Simulation summary

At the RPBE level, an individual nickel atom adsorbed on the (111) surface of gold under an equibiaxial compressive strain of 3% (remark: the same calculation in r2SCAN+rVV10 missed its lab check on metal adatoms; the adatom is metastable, as it's lower once it enters or rearranges the surface) shows an adsorption energy from the free atom (negative if bound) of -2.505 eV.
At the RPBE level, a single adatom of W on Cu(111) with one quarter of its top-layer sites taken by Al (remark: the same calculation in r2SCAN+rVV10 missed its lab check on metal adatoms; functionals disagree on its spin; the added element's arrangement is assumed) shows an adsorption energy from the free atom (negative if bound) of -2.873 eV.
At the GGA-PBEsol level, a single Cu adatom on Al(111) with Mn in a quarter of its top layer (remark: the same calculation in r2SCAN+rVV10 missed its lab check on metal adatoms; the adatom is metastable, as it's lower once it enters or rearranges the surface; the adatom is partly embedded, or the surface buckles under it; the added element's arrangement is assumed) shows an adsorption energy from the free atom (negative if bound) of -3.976 eV.